alpha-quartz SiO2 (P3221), nearest-neighbor B_{Si}–N_{O} pair, charge 0, spin 1, about C1 symmetry, nucleus: O with 1 B at 1.43 Å and 1 Si at 1.61 Å, 2.34 Å from the atom with the most spin by HSE (remark: the ground state is unsure; HSE06, which gave the structure, may spread the hole too far) => isotropic hyperfine parameter a for ¹⁷O -14.8 MHz, oxygen-17 anisotropic hyperfine constant b, defined by A∥ = a + 2b -8.72 MHz, ¹⁷O nuclear quadrupole coupling e²Qq/h -5.90 MHz, EFG asymmetry (Vxx − Vyy)/Vzz 0.23, spin-up minus spin-down electron count in the atom's Voronoi cell 0.103 electrons, s-projected spin magnetization within the atom's PAW sphere 0.004 electrons
monoclinic HfO2, Nb_{Hf}, charge -1, spin 1, about C1 symmetry, nucleus: O with 2 Hf at 1.99 to 2.07 Å and 1 Nb at 2.13 Å, 2.13 Å from the atom with the most spin by PBEsol on HSE06 geometries => isotropic hyperfine parameter a for ¹⁷O 3.59 MHz, oxygen-17 anisotropic hyperfine constant b, defined by A∥ = a + 2b -1.63 MHz, ¹⁷O nuclear quadrupole coupling e²Qq/h -1.43 MHz, spin-up minus spin-down electron count in the atom's Voronoi cell 0.077 electrons